Calculated properties

1. Ba2HgPSb [P21/m], (010) surface, 11.7 Å film: LDA (remark: doubtful: it includes the strain energy of another functional's geometry) E_surf 0.7 J/m^2
2. MgTa2Se2S2 [Pnnm]: PBEsol E_form -1.1 eV per atom